First-principles data

| formula | space group | theory | energy of formation [eV per atom] | measured |
|---|---|---|---|---|
| Nb₂O₈TiZn | C2/c, monoclinic | r²SCAN+rVV10 | -2.87 | - |
| GaHoPd | Pnma, orthorhombic | DFT-r2SCAN | -0.96 | - |
| Ca3Rh2Bi3 | Cmcm | DFT-r2SCAN | -0.71 | - |
| InRhSc₄ | F4̄3m, cubic | DFT-PBEsol | -0.55 | - |
| ILaPt | P2₁3, cubic | DFT-r2SCAN | -1.17 | - |
| MgZnSeS | P3m1 | DFT-r2SCAN | -1.24 | - |
| MgNaSn | Imm2, orthorhombic | DFT-r2SCAN | -0.19 | - |
| Fe₇Pd₆ | Pbam, orthorhombic | DFT-r2SCAN | -0.05 | - |
| CdGeP₂ chalcopyrite | - | r²SCAN+rVV10 | -0.16 | formation enthalpy -97.2 kJ/mol |
| Cd₂CuGaS₄ | Cm, monoclinic | DFT-HSE06 | -0.69 | - |
| Ge₂Hf₃ | P4/mbm, tetragonal | DFT-r2SCAN | -0.77 | - |
| In₄PtSr | Cmcm, orthorhombic | DFT-r2SCAN | -0.62 | - |
| Al₂FeO₄ spinel | - | DFT-r2SCAN | -2.72 | formation enthalpy -470 kcal/mol (298 K) |
| PdCu5Al2 | Pbam | DFT-r2SCAN | -0.29 | - |
| Hf₂NZn | P6₃/mmc, hexagonal | DFT-r2SCAN | -1.06 | - |
| Au₂CdO₄ | I4₁/amd, tetragonal | r²SCAN+U | -0.52 | - |
| N₄YZr₄ | C2/m, monoclinic | DFT-r2SCAN | -1.73 | - |
| AlCuSTe | I2₁2₁2₁, orthorhombic | DFT-r2SCAN | -0.63 | - |
| CuGaHg₂Se₄ | I4̄2m, tetragonal | r²SCAN+rVV10 | -0.38 | - |
| MgS₂Zn | P4̄m2, tetragonal | DFT-HSE06 | -1.26 | - |
| ZnAlPS | R3m | r²SCAN+rVV10 | -0.86 | - |
| InZn | P6₃/mmc, hexagonal | DFT-r2SCAN | 0.01 | - |
| O₆Ta₂V | P4₂/mnm, tetragonal | DFT-r2SCAN | -2.97 | - |
| Bi₃Ni₂ | R3̄c, rhombohedral | DFT-r2SCAN | 0.03 | - |